Computed values

Crystal, Symmetry, Theory, Result, experiment
Cs2NpS2Cl2, "I4/mmm, tetragonal", r²SCAN+rVV10 shifted to the HSE06 gap, ordinary refractive index at 589 nm 2.13; c-axis refractive index at 589 nm 1.89, -
Bi4O5I2, P21, r²SCAN shifted to the HSE06 gap, real part of the refractive index at 589 nm with the electric field 23° off the a axis 2.49; n(589 nm) at 33° from c 2.55; refractive index along the b axis at 589 nm 2.57, -
sodium barium indium selenide (NaBaInSe3), "Cmcm, orthorhombic", r²SCAN+rVV10 shifted to the HSE06 gap, na(589 nm) 2.72; refractive index along the b axis at 589 nm 2.64; c-axis refractive index at 589 nm 2.67, -
barium zinc fluoride (BaZn2F6), "C2/m, monoclinic", r²SCAN shifted to the HSE06 gap, na(589 nm) 1.45; refractive index along the b axis at 589 nm 1.47; refractive index at 589 nm normal to the ab plane 1.47, -
Tl3CePu2S6, C2/m, r²SCAN+rVV10 shifted to the HSE06 gap, 589 nm index of refraction with vibration direction nearly normal to (001) 2.48; real part of the refractive index at 589 nm with the electric field 4° off the a axis 2.59; refractive index along the b axis at 589 nm 2.65, -
strontium silver vanadium oxide (SrAg2V4O12), "P4/nbm, tetragonal", r²SCAN shifted to the HSE06 gap, ordinary refractive index at 589 nm 2.22; c-axis refractive index at 589 nm 2.32, -
C7H10ClN, "Pca2_1, orthorhombic", r²SCAN+rVV10 shifted to the HSE06 gap, na(589 nm) 1.85; refractive index along the b axis at 589 nm 1.79; c-axis refractive index at 589 nm 1.68, -
strontium lead telluride (Sr3PbTe4), "P4/mmm, tetragonal", r²SCAN+rVV10 shifted to the HSE06 gap, ordinary refractive index at 589 nm 4.39; c-axis refractive index at 589 nm 2.95, -
FeCrO2F2, "Pmm2, orthorhombic", r²SCAN+U+rVV10 shifted to the HSE06 gap, na(589 nm) 2.00; refractive index along the b axis at 589 nm 2.12; c-axis refractive index at 589 nm 1.86, -
strontium selenide, "R3m, rhombohedral", r²SCAN+rVV10 shifted to the HSE06 gap, ordinary refractive index at 589 nm 2.28; c-axis refractive index at 589 nm 2.36, SrSe (Fm-3m): refractive index 2.22 (at 589 nm)
Ca2AlTiSi2O9F, "P-1, triclinic", r²SCAN shifted to the HSE06 gap, n(589 nm) at 42° from c 1.79; real part of the refractive index at 589 nm with the electric field 48° off the a axis 1.80; refractive index for 589 nm light polarised at an angle of 3° to the b-axis 1.89, -
C14H14IN3O3S, "P-1, triclinic", r²SCAN+rVV10 shifted to the HSE06 gap, real part of the refractive index at 589 nm with the electric field 29° off the a axis 1.69; n(589 nm) at 34° from c 1.81; refractive index for 589 nm light polarised at an angle of 41° to the b-axis 2.14, -
rubidium nickel chromium sulfide (Rb2NiCrS4), "Fddd, orthorhombic", r²SCAN+rVV10 shifted to the HSE06 gap, na(589 nm) 3.80; refractive index along the b axis at 589 nm 2.28; c-axis refractive index at 589 nm 2.33, -
C9H7ClN2S2, "P2_1, monoclinic", r²SCAN+rVV10 shifted to the HSE06 gap, real part of the refractive index at 589 nm with the electric field 21° off the a axis 1.77; n(589 nm) at 34° from c 2.47; refractive index along the b axis at 589 nm 2.78, -
molybdenum oxytrichloride, "P2_1/c, monoclinic", r²SCAN+U+rVV10 shifted to the HSE06 gap, refractive index along the b axis at 589 nm 2.11; n(589 nm) at 31° from c 2.16; real part of the refractive index at 589 nm with the electric field 29° off the a axis 2.27, -
lanthanum yttrium aluminum oxide (LaY3Al4O12), "R32, rhombohedral", r²SCAN shifted to the HSE06 gap, ordinary refractive index at 589 nm 1.98; c-axis refractive index at 589 nm 1.94, -
terbium manganese iodide (Tb7MnI12), "R-3, rhombohedral", r²SCAN+rVV10 shifted to the HSE06 gap, ordinary refractive index at 589 nm 2.35; c-axis refractive index at 589 nm 2.55, -
calcium nickel titanium oxide (CaNiTi2O6), "C2/c, monoclinic", r²SCAN+U shifted to the HSE06 gap, refractive index at 589 nm normal to the ab plane 2.03; refractive index along the b axis at 589 nm 2.11; na(589 nm) 2.13, -
calcium vanadium oxide (CaV2O4), "P1, triclinic", r²SCAN+U shifted to the HSE06 gap, n(589 nm) at 42° from c 2.10; refractive index for 589 nm light polarised at an angle of 46° to the b-axis 2.15; real part of the refractive index at 589 nm with the electric field 59° off the a axis 2.19, -
rubidium sodium tungsten oxide (RbNa3WO5), "C2/m, monoclinic", r²SCAN shifted to the HSE06 gap, refractive index along the b axis at 589 nm 1.75; refractive index at 589 nm normal to the ab plane 1.75; na(589 nm) 1.87, -
La2CoGeO6, "R-3, rhombohedral", r²SCAN+U shifted to the HSE06 gap, ordinary refractive index at 589 nm 2.14; c-axis refractive index at 589 nm 2.08, -
VTe4, P4/mcc, r²SCAN+rVV10 shifted to the HSE06 gap, ordinary refractive index at 589 nm 5.27; c-axis refractive index at 589 nm 3.90, -
SrGdCuTeS2, "Cmcm, orthorhombic", r²SCAN+rVV10 shifted to the HSE06 gap, na(589 nm) 2.80; refractive index along the b axis at 589 nm 2.69; c-axis refractive index at 589 nm 2.88, -
Pb3Te2At2, C2/m, r²SCAN shifted to the HSE06 gap with spin–orbit coupling, "refractive index along the b axis at 589 nm 3.99; refractive index (589 nm, nearly ⊥ bc plane) 4.15; n(589 nm) at 4° from c 4.26", -
CsPd(SO4)2, "P-1, triclinic", r²SCAN shifted to the HSE06 gap, na(589 nm) 0.52; refractive index for 589 nm light polarised at an angle of 28° to the b-axis 1.60; n(589 nm) at 12° from c 2.54, -
sodium copper plutonium sulfide (Na2Cu2PuS4), "C2/m, monoclinic", r²SCAN shifted to the HSE06 gap, n(589 nm) at 34° from c 2.41; real part of the refractive index at 589 nm with the electric field 31° off the a axis 3.05; refractive index for 589 nm light polarised at an angle of 29° to the b-axis 2.95, -
magnesium metaborate, "C2/c, monoclinic", r²SCAN shifted to the HSE06 gap, real part of the refractive index at 589 nm with the electric field 16° off the a axis 1.66; n(589 nm) at 34° from c 1.68; refractive index along the b axis at 589 nm 1.68, "MgB2O4 (phase not stated): refractive index 1.66 (at 589 nm, greatest principal value)"
carbon dioxide, "P4_2/mnm, tetragonal", r²SCAN+rVV10 shifted to the HSE06 gap, ordinary refractive index at 589 nm 1.60; c-axis refractive index at 589 nm 1.34, "CO2 (cubic): refractive index 1.4 (at 589 nm, solid CO2); CO2 (solid, Pa-3): refractive index 1.41 (at 589 nm)"
K3Sb, P63/mmc, r²SCAN+rVV10 shifted to the HSE06 gap, ordinary refractive index at 589 nm 3.32; c-axis refractive index at 589 nm 3.78, -
potassium thallium protactinium sulfide (K2TlPaS4), "P2/m, monoclinic", r²SCAN+rVV10 shifted to the HSE06 gap, "refractive index (589 nm, nearly ⊥ bc plane) 2.24; refractive index along the b axis at 589 nm 2.47; n(589 nm) at 10° from c 2.66", -
Zn2SiF8, "C2/m, monoclinic", r²SCAN shifted to the HSE06 gap, refractive index along the b axis at 589 nm 1.46; real part of the refractive index at 589 nm with the electric field 36° off the a axis 1.47; n(589 nm) at 37° from c 1.47, -
barium hafnium telluride (BaHfTe3), "Pnma, orthorhombic", r²SCAN shifted to the HSE06 gap with spin–orbit coupling, na(589 nm) 3.47; refractive index along the b axis at 589 nm 3.61; c-axis refractive index at 589 nm 3.82, -